Simulation summary

Task: estimate the DD-RSH-CAM result for a Mgᵢ center in tetragonal InAlP₂ (P4̄m2) (remark: the guest may have taken a host atom's site).
Answer: Mg–P nearest-neighbour bond length for charge 0 2.37 angstrom